Calculations on a surface Si atom (bonded to 3 O, and to Cl of the adsorbate; 1.2 Å below the adsorbate-free surface's top heavy atom) beside reacted AlCl3 (split into AlCl2 (on O) and Cl (on Si)) on SiO2 (amorphous, dried, strained and exposed Si, free OH: 1.4/nm²) (surface coverage 0.69 nm⁻²) with r²SCAN on r²SCAN+rVV10 geometries (remark: one small patch, and a learned potential made the glass; the surface is metastable, as it has a lower form; other products may be lower) yield a ground-state Bader charge of Si of 3.16 e and a Bader charge on core-ionised Si, counting the hole's positive charge of 3.21 e.